Calculated properties

r²SCAN+rVV10 gives tetragonal SrTiO3(001) with a TiO2 top layer, initially bare, after 14.9 HCl per nm² are adsorbed (1.21 nm² cell) (remark: a rebuilt layer, which a real surface needn't reach) a mean Bader charge before the modification (lifted surface O bonded to 1 H of the added atoms) of -1.26 e, a mean Bader charge after the modification (lifted surface O bonded to 1 H of the added atoms) of -1.27 e, a mean length of the intact back bonds to Sr, Ti before the modification (lifted surface O bonded to 1 H of the added atoms) of 2.064 Å and a mean length of the intact back bonds to Sr, Ti after the modification (lifted surface O bonded to 1 H of the added atoms) of 2.140 Å.